DFT results

We ran r²SCAN on GaS₂Sc₄ (Cmcm) and found that its Drude plasma frequency is 2.43 eV, its rms band velocity at the Fermi level is 2.63 ×10⁵ m/s, its ρλ is 23.0 ×10⁻¹⁶ Ω m², its smallest principal plasma frequency is 1.71 eV, its ωp,max is 2.97 eV and its best-axis ρλ is 15.9 ×10⁻¹⁶ Ω m².